Computed values

bare cubic TaN(100), distorted, surface Ta atom (bonded to 5 N, and to C of the adsorbate; 0.6 Å below the adsorbate-free surface's top heavy atom) beside intact adsorbed AlMe2Cl, coverage 0.65 per nm² by RPBE ΔSCF on r2SCAN+rVV10 geometries (remark: its lab check passed, but had no case like this; the thin slab distorts; the surface is metastable, as it has a lower form; the slab is probably too thin, so it may be 0.4 eV off) => Ta 4f7/2 binding energy shift relative to the substrate peak -0.17 eV